Computed values

According to an estimate of the branch point (r2SCAN+U+rVV10), BaY$_{2}$NiO$_{5}$ [Immm, orthorhombic] (remark: by a rule for s and p bands) has a height of the branch point above the valence-band top of 1.57 eV.